Simulation summary

Compound; Symmetry; Functional; Calculated density [g/cc]; Cohesive energy Ec [eV/atom]
AgBiCr4O14; I4, no. 79; DFT (r2SCAN); 4.24; 4.54